Calculated properties

r2SCAN+U gives BaSn2VF8 (barium tin vanadium fluoride) (space group P-1, no. 2) a bulk over shear modulus of 1.67, a longitudinal sound speed of 3.52 km/s, a transverse sound speed of 2.03 km/s, a mean sound speed of 2.25 km/s, a Debye temperature of 264 K and a minimum lattice thermal conductivity of 0.65 W/(m K).
r²SCAN gives BaLa2IrO6(O2) (space group P2/m, no. 10) an elastic constant (C44) of 48.0 GPa, an elastic constant (C55) of 65.0 GPa, an elastic constant (C66) of 39.9 GPa, an elastic constant (C15) of -4.6 GPa, an elastic constant (C25) of -10.2 GPa and an elastic constant (C35) of -0.3 GPa.
r²SCAN gives Sc8Ga2Ge (space group C2/m) a magnetisation of 0.12 T and a spin polarisation at Fermi level of 18 %.
r²SCAN gives CaY2S4 (space group Cmcm) a r2SCAN gap without the coupling of 1.70 eV.
r²SCAN predicts that La8Ag2Sn intermetallic (space group C2/m, no. 12) has an elastic constant (C46) of -1.8 GPa.
r²SCAN gives Sr(N3)F (space group P21/m) an elastic constant (C11) of 58.4 GPa, an elastic constant (C12) of 30.3 GPa, an elastic constant (C13) of 27.8 GPa, an elastic constant (C22) of 87.6 GPa, an elastic constant (C23) of 35.7 GPa and an elastic constant (C33) of 53.9 GPa.
r2SCAN+rVV10 predicts that LiAg2RhBr6 (space group R3) has a distance to the next valence band of 0.00 eV.
r2SCAN+rVV10 gives AsTe (space group Fm-3m) an energy of formation of 0.1 eV per atom.